DFT results

triclinic LiMnHP2O7 in P-1; r²SCAN+U; electron effective mass at 13° from [11−1]: 0.53 mₑ; electron effective mass at 17° from [1−1−1]: 0.59 mₑ; electron effective mass at 13° from [101]: 0.60 mₑ
TaNbAu4 in Cmmm; r2SCAN; absolute value of eQV_zz/h at the niobium nucleus: 43.6 MHz; max. NQR freq. (Nb): 7.27 MHz
tetragonal MgIn2Po4 in I-42m; r²SCAN+rVV10; density of states effective mass for electrons: 0.049 mₑ; effective density of states at the conduction band edge at room temperature: 2.7e+17 per cm³; energy separation between the two lowest conduction bands: 1.91 eV; m_h*: 0.45 mₑ; density-of-states mass m_d* for holes: 1.1 mₑ; VB effective density of states at room temperature: 2.8e+19 per cm³
monoclinic Pd4CuBi in C2/m; r2SCAN; atomic volume: 16.0 Å³/atom
La4Mn6O19 in I23; r²SCAN+U; modulus of elasticity in shear: 75.8 GPa; E-modulus: 195 GPa; Poisson's ratio: 0.28; D_calc: 5.83 g/cm³; hydrostatic bulk modulus: 150 GPa; elastic anisotropy index Aᵁ: 0.09
trigonal SrInAlGe2 in P3m1; r2SCAN; Im ε_inter at ħω = 0.5 eV: 5.2; Im ε_inter at ħω = 0.75 eV: 1.8; Im ε_inter at ħω = 1 eV: 1.1; Im ε_inter at ħω = 1.25 eV: 1.6; Im ε_inter at ħω = 1.5 eV: 8.4; Im ε_inter at ħω = 2 eV: 17
tetragonal Mg3PdCu2 in P4/mmm; r2SCAN; ħω_p (intraband, unscreened): 7.78 eV; minimum Drude plasma frequency over polarization directions: 7.27 eV; lowest volume plasmon energy E_p: 8.55 eV; negative of the ratio of the real to the imaginary part of the permittivity at 633 nm: 1.1; α_s (opaque sample): 18 %; light transmittance τ_v of a 10 nm layer: 33 %
orthorhombic Al2GeO5 in Cmcm; r2SCAN; CBM effective mass: 0.47 mₑ
triclinic C4H6N4O4 in P-1; HSE06; calculated minimum vertical gap between the valence and conduction bands: 4.18 eV; calculated band-gap energy (incl. SOC): 4.15 eV
Li9Ge4 in Cmcm; r2SCAN; dip position in the reflection spectrum: 530 nm; reflectance at the dip: 26 %
tetragonal BaAlSn3 in I4mm; r2SCAN; ħω_p (intraband, unscreened): 5.53 eV; minimum Drude plasma frequency over polarization directions: 1.56 eV; lowest volume plasmon energy E_p: 11.74 eV; α_s (opaque sample): 38 %; light transmittance τ_v of a 10 nm layer: 19 %; bandwidth of hyperbolic dispersion: 0.62 eV
tetragonal CaThV2O8 in I-4m2; r²SCAN shifted to the HSE06 gap; E_onset (direct absorption, α = 1/μm): 4.77 eV; calculated absorption threshold measured from the band-gap energy: 0.21 eV; E_onset (direct absorption, α = 10/μm): 5.16 eV; optical absorption coefficient for vertical transitions at a wavelength of 589 nm: 0.00 per μm; ideal PCE at 0.5 μm absorber thickness (direct transitions only): 0.0 %
trigonal CsHoMgCl6 in P312; r²SCAN+rVV10; EFG tensor eigenvalue V_zz for Cs: -5.89 ×10²¹ V/m²; Cs-site field-gradient asymmetry parameter: 0.00; absolute value of eQV_zz/h at the cesium nucleus: 0.489 MHz; max. NQR freq. (Cs): 0.105 MHz; EFG tensor eigenvalue V_zz for Mg: -0.133 ×10²¹ V/m²; Mg-site field-gradient asymmetry parameter: 0.00
cubic LiRa2AmO6 in Fm-3m; HSE06; calculated minimum vertical gap between the valence and conduction bands: 2.14 eV
monoclinic Cu3MoCl9 in Cc; r²SCAN+rVV10; atomic volume: 24.9 Å³/atom
rhombohedral Mg3ZrFe8 in R3m; r2SCAN; atomic volume: 14.5 Å³/atom
tetragonal Pd2TeO6 in P42/mnm; r2SCAN; 2p orbital population per O atom (occupied states): 4.9; band center ε_2p − E_F of occupied O states: -4.76 eV
Ti4Pt2Zn5 in P2/m; r2SCAN; avg. Bader charge (Ti): 1.20 e; avg. Bader charge (Pt): -1.36 e; avg. Bader charge (Zn): -0.42 e
monoclinic Mg(NH3)2I2 in C2/m; r²SCAN+rVV10; first-order pressure coefficient of the electronic gap: 167 meV/GPa; calculated band gap volume deformation potential: -2.72 eV; calculated V(∂E_g^dir/∂V): -2.25 eV; hydrostatic bulk modulus: 16.2 GPa
monoclinic Ca3Y2UN6 in C2/m; r²SCAN+SOC; valence-band spin splitting Δ_v: 0.00 meV; spin-splitting coefficient α_VB: 0.00 eV Å; SOC-induced conduction-band spin splitting: 0.00 meV; linear spin-splitting coefficient of the conduction band: 0.00 eV Å
orthorhombic WRh5 in Cmmm; r2SCAN; average atomic basin volume of tungsten from Bader analysis: 12.7 Å^3; average atomic basin volume of rhodium from Bader analysis: 14.3 Å^3
monoclinic LaRuGa in C2/m; r2SCAN; absolute value of eQV_zz/h at the ruthenium nucleus: 197 MHz; max. NQR freq. (Ru): 56.0 MHz; EFG tensor eigenvalue V_zz for Ga: 10.8 ×10²¹ V/m²; Ga-site field-gradient asymmetry parameter: 0.76; absolute value of eQV_zz/h at the gallium nucleus: 44.7 MHz; max. NQR freq. (Ga): 24.4 MHz
monoclinic CrCl2F4 in C2/m; r²SCAN+rVV10; Im ε_inter at ħω = 0.5 eV: 2.0; Im ε_inter at ħω = 0.75 eV: 0.53; Im ε_inter at ħω = 1 eV: 0.22; Im ε_inter at ħω = 1.25 eV: 0.17; Im ε_inter at ħω = 1.5 eV: 0.12; Im ε_inter at ħω = 2 eV: 0.01
hexagonal Na6FeS4 in P63mc; r²SCAN shifted to the HSE06 gap; ordinary refractive index at 589 nm: 1.95; refractive index for 589 nm light polarised parallel to the c-axis: 1.93